gaseous C2F5CN, name: pentafluoropropionitrile by ωB97M-V//ωB97X-D3(BJ) (remark: not checked against measurements; DFT may falsely share the charge between the ion's pieces) => adiabatic ionization energy (the cation is much stretched) 12.26 eV
aminated monoclinic HfO2(001) with 3.8 nm⁻² of bridging NH2 and 3.8 nm⁻² of bridging OH, etch step *Hf + *NH2 + HCl(g) + H2O(g) → *Hf-Cl + H2O(g) + NH3(g) (HCl turning NH2 into NH3, with H2O as the proton's relay), cell area 1.06 nm² by RPBE//r2SCAN+rVV10 (remark: not checked against measurements; a barrierless path may exist; a better way to the gas may need less; a lower path may exist; the barrier may be largely the molecule's release from another site; the surface is metastable, as it has a lower form) => overall activation energy with desorption included, taken as the largest climb from any state to a later one 0.40 eV
MoO(OH)Br2 adsorbed on Mo/N-terminated β-Mo2N(001) by RPBE//rev-vdW-DF2 (remark: the same calculation in rev-vdW-DF2 missed its lab check) => formation energy referenced to solid Mo and gas-phase HBr, H2O and H2 -4.03 eV
HfZrO4 (Pc), interstitial N atom, polar orthorhombic phase, Hf and Zr in alternate (001) planes, charge +2, spin 1/2, about C1 symmetry, nucleus: Zr with 6 O at 2.06 to 2.25 Å and 1 N at 2.16 Å, 2.16 Å from the atom with the most spin by HSE06 (remark: the isotropic part lacks core polarization) => ⁹¹Zr anisotropic hyperfine coupling constant b (A∥ = a + 2b) -0.54 MHz
the reaction Al(CH3)2* → Al(CH3)* + CH3* on Ru(10-15) by optB88-vdW//rev-vdW-DF2 (remark: this method puts whole depositions too far uphill) => ΔEr (each adsorbed species calculated separately) -0.49 eV
PdTeI (P42/mmc), r2SCAN-relaxed structure by r2SCAN + spin-orbit coupling (remark: without dispersion, so weakly bound layers or chains may lie too far apart) => areal ballistic conductance for transport normal to the (001) plane 0.502 ×10¹⁵ S/m², areal ballistic conductance for transport normal to the (100) plane 0.0571 ×10¹⁵ S/m², areal ballistic conductance for transport normal to the (110) plane 0.0589 ×10¹⁵ S/m², areal ballistic conductance for transport normal to the (101) plane 0.415 ×10¹⁵ S/m², areal ballistic conductance for transport normal to the (111) plane 0.362 ×10¹⁵ S/m²
gas-phase reaction Mo(OtBu)6 + NH3 → Mo(NH2)(OtBu)5 + tBuOH by ωB97M(2)//PBE0-D3(BJ) (remark: not checked against measurements; the barrier from the reactants' complex may be much higher) => HTS − ΣH(separated reactants) at 298 K, one step 175.7 kJ/mol
Hf0.5Zr0.5O2 in space group Pca2₁ (No. 29), (001) film, -2% biaxial strain, Hf16Zr16O64 SQS cell, single domain, axis 1 = long axis, axis 3 ∥ P (fluorite reference) by r2SCAN (remark: not checked against measurements) => second-order elastic constant C44 96 GPa, second-order elastic constant C55 103 GPa, second-order elastic constant C66 150 GPa
Ca/Mo co-substituted Pca2₁ ZrO2 (Ca on 3.12% of cation sites, Mo on 3.12% of cation sites), mechanically free, single Zr30CaMoO64 SQS, monodomain, long axis as 1, polarization as 3, sign of P taken from the fluorite reference by HSE06 (remark: not checked against measurements) => piezoelectric modulus d33 -2.3 pm/V, piezoelectric modulus d31 -9.6 pm/V, piezoelectric modulus d32 -2.6 pm/V, piezoelectric modulus d15 -7.9 pm/V, piezoelectric modulus d24 6.6 pm/V, thin-film piezoelectric coefficient d33,f along c, substrate-clamped -4.79 pm/V
amorphous multicomponent oxide with In, Ga and Zn cations in a mole ratio of 2:2:1, O atom (bonded to 2 In and 1 Ga; 2.77 Å from the defect) at interstitial H (charge -1; as H on metal; nearest metals Zn at 1.7 Å, Ga at 1.7 Å, Ga at 3.1 Å, Ga at 3.4 Å and Zn at 3.5 Å) by HSE06 on r2SCAN geometries (remark: such values missed their lab check; a learned potential made the glass; usually not the lowest form at this charge) => ¹⁷O C_Q 5.10 MHz
a-InGaZnO4 obtained at a quenching rate of 270 K ps⁻¹, In atom (neighbours O at 2.04, 2.10, 2.15, 2.19 and 2.27 Å; nearest metal Ga at 3.21 Å), defect-free, melt-quenched sample 3 by LAK ΔSCF on r2SCAN geometries (remark: not checked against measurements; a learned potential made the glass) => In 3d core-level binding energy shift relative to the In average in the defect-free film 0.48 eV
amorphous SiO2 with 4.1 OH/nm², reaction O-H* + Hf(MeCp)2Me(OMe) → O-Hf(MeCp)2(OMe)* + CH4 (Hf(MeCp)2Me(OMe) = methoxo(methyl)bis(methylcyclopentadienyl)hafnium) at a full inhibitor layer of trimethoxy(propyl)silane (bound by Si(nPr)(OMe)3 + H* → SiC5H13O2* + CH4O; 2.8 per nm²), less one molecule per cell,, supercell area of 1.45 nm² by optB88-vdW//r2SCAN+rVV10 (remark: not checked against measurements; one patch of a glass that a learned potential made; the separated products may be too high; the slab has a lower form) => reaction energy to the fully separated products, referenced to the separated reactants -1.97 eV
tetragonal SrTiO3, Sr monovacancy neighboring an interstitial H atom, charge 0, spin 1/2, about C1 symmetry, nucleus: H with 1 O at 0.97 Å, part of the defect, 3.6 Å from the atom with the most spin by DD-PBE0 on HSE06 geometries (remark: this charge is never the stable one; some of the distortion may be the host's own) => isotropic ¹H HFCC a_iso 0.00 MHz, electron–nuclear dipolar coupling A_dip of ¹H (A∥ = A_iso + 2A_dip) 1.38 MHz, Voronoi spin population of the atom 0.000 electrons
(CH3)3CNH on Hf/N-terminated HfN(100) by rev-vdW-DF2 (remark: the program warned about an electronic state) => closest N(ads)–Hf(surf) contact 2.09 angstrom, carbon–carbon bond length in the adsorbate 1.54 angstrom, d_C–N of the adsorbed species 1.46 angstrom
gaseous WCl5(NCO), name: pentachloro(isocyanato)tungsten by binary-encounter-Bethe (BEB) theory on Hartree-Fock orbitals with an ωB97M-V threshold (remark: not checked against measurements; Hartree-Fock's electronic state may differ from DFT's) => σ_max (total electron-impact ionization) 22.3 Å², incident electron energy at maximum ionization cross section 78 eV
Cu3Au-type ZrPt3 by r2SCAN + Boltzmann transport with electron-phonon scattering (remark: this method missed its lab check) => phonon contribution to the electrical resistivity at 295 K 10.9 uOhm cm, electron mean free path at 295 K, ρλ/ρph 57.1 nm
amorphous-phase Ga2O3, O atom (bonded to 3 Ga; 2.58 Å from the defect) at interstitial H (charge -1; as H on metal; nearest metals Ga at 1.5 Å, Ga at 2.9 Å, Ga at 2.9 Å, Ga at 3.0 Å and Ga at 3.0 Å) by r2SCAN (remark: such values missed their lab check; a learned potential made the glass; usually not the lowest form at this charge; includes a lasting rearrangement of the glass) => ¹⁷O C_Q 5.51 MHz, η (EFG) 0.78
gas-phase reaction Ni(dmap)2 → Ni(dmap) + dmap, dmap: 1-dimethylamino-2-propoxide by PBE0-D3(BJ) (remark: not checked against measurements; a ground state's spin is unsure) => reaction enthalpy at 298 K 412.3 kJ/mol, molar reaction entropy at 298 K, 1 bar 247 J/(mol K)
hexagonal GaN, interstitial Co atom, charge +1, spin 1, about C3v symmetry, nucleus: Co with 6 N at 2.13 to 2.41 Å and 6 Ga at 2.26 to 2.56 Å, part of the defect and with the most spin by DD-PBE0 on HSE06 geometries (remark: not checked against measurements) => cobalt-59 electric quadrupole coupling constant eQV_zz/h -12.4 MHz
bare AlN(10-10), Hf atom (in C6H18HfN3; bonded to 3 N, and to 2 N of the surface) of the adsorbed product of the step Hf(NMe2)4 → Hf(NMe2)3* + NMe2*, coverage 1.08 per nm² by r2SCAN+rVV10 (remark: the product may have lower forms) => min. Hf-N bond distance 2.06 angstrom, largest bonded Hf–N distance 2.33 angstrom, shortest adsorbate–surface Hf–N distance 2.14 angstrom, d_max(Hf–N) to the surface 2.20 angstrom, vertical offset Δz from the highest non-H atom of the pre-adsorption surface 1.7 angstrom
(10-14) MnCl2, reaction Mn* + 2 Cl* + Hhfac(g) → Mn vacancy + MnCl(hfac)(g) + HCl(g) at a top Mn atom (originally bonded to 5 Cl), cell area 1.58 nm² by RPBE//r2SCAN+rVV10 (remark: r2SCAN+rVV10 missed its lab check on which materials etch) => overall reaction energy, normalized per atom removed 1.09 eV
Rh (Fm-3m), slip by 1/2[1-10] on (111) by r2SCAN => magnitude of the slip vector 2.688 angstrom
SiHN(CH3)2* fragmentation step giving N(CH3)2* + SiH* on an Mo(111) slab by rev-vdW-DF2 (remark: this method missed its lab check) => Ea from the adsorbed reactant 0.49 eV
(100)-oriented Si0.5Ge0.5 in the 2×1 dimer reconstruction with one chemisorbed H at every dimer atom, C atom (bonded to 2 N, and to Si of the surface) of intact adsorbed 1,3-dimethylimidazol-2-ylidene, surface coverage 0.82 nm⁻² by r2SCAN on r2SCAN+rVV10 geometries (remark: one random arrangement of the alloy; at best metastable, as a reacted form is lower; a bond of the surface opens) => ground-state q_Bader(C) 0.51 e